r2SCAN meta-GGA gives BiIr2O6 [P-31m] a ΔE to next VB (same spin) of 0.11 eV.